* ScSbF6 in P2_1, No. 4: r²SCAN+rVV10 mass per unit volume 3.92 g/cm³, energy above the convex hull of competing phases 36 meV/atom, cohesive energy per atom 4.90 eV/atom
* WRe3C4 in P-6m2: r²SCAN bulk modulus 427 GPa
* Mn3SiSe5 in I-4m2: r²SCAN+rVV10 mass per unit volume 5.07 g/cm³, energy above the convex hull of competing phases 238 meV/atom, cohesive energy per atom 3.74 eV/atom, total DOS at the Fermi energy 0.30 per eV per atom
* Hf5C2 in R-3m: r²SCAN formation energy per atom -0.64 eV/atom
* Mg2SbN3 in Ccc2, No. 37, spin polarisation off: r²SCAN volume per atom 16.7 Å³ per atom
* YCrNbO7 in P2/c, No. 13: r²SCAN+rVV10 mass per unit volume 3.90 g/cm³, energy above the convex hull of competing phases 82 meV/atom, cohesive energy per atom 6.21 eV/atom
* SbAs (antimony arsenide) in R-3m, No. 166, start: HSE06: G0W0 from HSE06 with spin-orbit coupling class margin from G₀W₀ quasiparticle energies 0.39 eV, signed inversion gap at the G0W0 level (negative when bands are inverted) -1.97 eV, lasting inversion energy from one-shot GW -0.39 eV
* AuSn2 in Cmce, no spin: r²SCAN formation energy per atom 0.00 eV/atom; vs experiment: AuSn2 (Pbca): formation enthalpy = -10.14 kcal/mol, or -0.1466 eV/atom (298.15 K)
* Sr3VO5 in Pnma, No. 62: r²SCAN+U volume per atom 15.4 Å³ per atom
* Ba3Fe2ZrTi2Ge2N6 in P4/nmm: PBEsol (remark: the magnetic order is undecided) largest site-resolved magnetic moment 1.38 Bohr magnetons, magnetisation μ_0M 0.12 T, modulus of the electron spin polarization P(E_F) 59 %, min(E_non-FM) − E_FM -1 meV per magnetic atom
* Cs2TeI4Cl2 in C2/m: r²SCAN formation energy per atom -1.13 eV/atom
* wurtzite AlN in P63mc: evGW0 calculated E_g 6.61 eV; vs experiment: band gap = 6.2 eV (adamantine, 300 K)